Simulation summary

[HSE06 hybrid DFT] CmSCl [No. 14]: calculated minimum direct band gap = 3.80 eV, calculated Eg (with SOC) = 3.55 eV
[r2SCAN+U] CaFe2Sb2(PO4)6 [R-3]: P 3p orbital occupancy per atom = 1.0, normalized first moment of the occupied P 3p projected density of states about the VBM = -5.04 eV, O 2p orbital occupancy per atom = 5.1, normalized first moment of the occupied O 2p projected density of states about the VBM = -2.75 eV
[r2SCAN+rVV10] Pr2S2Te [No. 164] (remark: 4f levels left out): calculated minimum direct band gap = 2.29 eV, calculated Eg (with SOC) = 1.78 eV, calculated Eg^dir (with SOC) = 2.18 eV
[r2SCAN meta-GGA] IrKO6Pu [No. 12]: net spin moment with SOC = 2.00 μB per formula unit
[r2SCAN+rVV10 shifted to the HSE06 gap] SrSn2S4 [Pnma]: long-wavelength refractive index = 2.44, high-frequency dielectric constant ε∞ = 5.95, refractive index n (λ = 589 nm) = 2.71, Δn (long-wavelength limit) = 0.125, 589 nm birefringence = 0.136, absorption threshold for vertical transitions at α = 1 μm⁻¹ = 2.30 eV
[r2SCAN meta-GGA] AgAuPt [No. 12]: bare conduction-electron plasma energy Ep = 5.68 eV, smallest principal Drude plasma energy ħω_p = 5.09 eV, lowest plasmon frequency = 22.92 eV, −Re(ε)/Im(ε) at a wavelength of 633 nm = 0.31, percentage of solar radiation absorbed by an opaque slab = 35 %, visible light transmittance of a 10 nm film = 22 %
[r2SCAN meta-GGA] Ta2RuPd6 [C2/m]: mean net atomic charge of Ta from Bader analysis = 1.52 e, mean net atomic charge of Ru from Bader analysis = -0.43 e, mean net atomic charge of Pd from Bader analysis = -0.44 e
[r2SCAN meta-GGA] Au4CaMg2Zn [No. 166]: Ca-3d N(EF) per eV per Ca atom = 0.38, Au-5d N(EF) per eV per Au atom = 0.043, Zn-3d N(EF) per eV per Zn atom = 0.004
[r2SCAN+rVV10] Br8KSr2Y [No. 10]: average Bader volume per K atom = 21.3 Å^3, average Bader volume per Sr atom = 19.9 Å^3, average Bader volume per Y atom = 14.9 Å^3, average Bader volume per Br atom = 43.5 Å^3
[r2SCAN meta-GGA] Ga3Ru4Zr [No. 166]: 11 component of the elastic stiffness tensor in Voigt notation = 340 GPa, 12 component of the elastic stiffness tensor in Voigt notation = 158 GPa, 13 component of the elastic stiffness tensor in Voigt notation = 137 GPa, 33 component of the elastic stiffness tensor in Voigt notation = 389 GPa, 44 component of the elastic stiffness tensor in Voigt notation = 80.7 GPa, 14 component of the elastic stiffness tensor in Voigt notation = -1.7 GPa
[r2SCAN+rVV10] Ba2PtSe [P4/mmm]: K0 = 41 GPa
[r2SCAN meta-GGA] BaGaPZn2 [No. 107]: L* value = 76, colour parameter a* = -3, CIELAB yellow-blue coordinate b* = 1, C* value in CIELAB color space = 3